Calculated properties

Formula, Space group, System, Functional, Remark, Result
cristobalite-like GeSe₂, #122, P in an interstitial position (Pᵢ), r2SCAN+rVV10, the guest may have taken a host atom's site, "Q_Bader(P), q = +1 -0.17 e"
stibnite Sb2S3, Pnma, interstitial P, r2SCAN+rVV10, -, "Q_Bader(P), q = +5 1.62 e; Q_Bader(P), q = +3 0.90 e; Q_Bader(P), q = +1 0.55 e; Q_Bader(P), q = -1 -0.07 e; Q_Bader(P), q = -3 -0.18 e"